Computed values

At the r²SCAN+rVV10 level, WTeSe (P6_3mc, #186) shows a density of 9.37 g/cm3, an E_hull (compound itself excluded from the hull) of 45 meV atom⁻¹ and an energy of cohesion of 4.83 eV per atom.
According to r²SCAN, Ca2Hf3C3O2 (I4/mmm, #139) has a density of 8.74 g/cm3, an E_hull (compound itself excluded from the hull) of 109 meV atom⁻¹, an energy of cohesion of 7.01 eV per atom and a N(EF) of 0.08 per eV per atom.
At the r²SCAN level, Sc2RuGe2 (C2/m, #12) shows a density of 6.19 g/cm3, an E_hull (compound itself excluded from the hull) of 40 meV atom⁻¹, an energy of cohesion of 5.25 eV per atom and a N(EF) of 0.56 per eV per atom.
According to r²SCAN, ZnAl4As4Te (I-4, #82) has a density of 4.16 g/cm3, an E_hull (compound itself excluded from the hull) of 62 meV atom⁻¹ and an energy of cohesion of 3.51 eV per atom.
According to r²SCAN+rVV10, Cu(N2)(AsF6) (Pna2_1, #33) has a density of 3.39 g/cm3, an E_hull (compound itself excluded from the hull) of 36 meV atom⁻¹ and an energy of cohesion of 3.89 eV per atom.
At the r²SCAN+rVV10 level, Mg3Zn11O14 (Cm, #8) shows a density of 5.15 g/cm3, an E_hull (compound itself excluded from the hull) of 26 meV atom⁻¹ and an energy of cohesion of 4.21 eV per atom.
At the BEEF-vdW level, Nb3NiIr4 (I4/mmm, #139) shows a density of 14.91 g/cm3, an E_hull (compound itself excluded from the hull) of 89 meV atom⁻¹ and a N(EF) of 0.84 per eV per atom.
At the r²SCAN level, YFeGe2 (P2_1/m, #11) (spin polarisation off) shows a density of 6.82 g/cm3, an energy of cohesion of 4.57 eV per atom and a N(EF) of 0.348 per eV per atom.
According to r²SCAN, Ti3GeO8 (C222) has a density of 4.26 g/cm3, an E_hull (compound itself excluded from the hull) of 30 meV atom⁻¹ and an energy of cohesion of 6.31 eV per atom.
At the r²SCAN+U level, Ba2NiPtO6 (P2_1/m, #11) shows a density of 7.19 g/cm3 and an E_hull (compound itself excluded from the hull) of 6 meV atom⁻¹.
At the r²SCAN level, LaBiO3 (R-3m, #166) shows a density of 7.11 g/cm3, an E_hull (compound itself excluded from the hull) of 48 meV atom⁻¹ and an energy of cohesion of 5.44 eV per atom.
At the r²SCAN+rVV10 level, Th2HgTe (I4/mmm, #139) shows a density of 11.79 g/cm3, an energy of cohesion of 4.62 eV per atom and a N(EF) of 0.848 per eV per atom.